First-principles data

According to r2SCAN with independent particles and r2SCAN's gap, KPd2O3 (R-3m) has a high-frequency dielectric constant ε∞ in the independent-particle approximation of 6.38. At the r2SCAN level, MoZn3N4 (Pmn2_1) shows an E_f of -0.36 eV/atom. At the r2SCAN level, TiPtSi (Pnma) shows an RMS Fermi velocity vF,rms of 2.28 10⁵ m/s. According to PBE, InYS2 (R-3m) has a net magnetic moment μ of 0.00 μ_B/atom.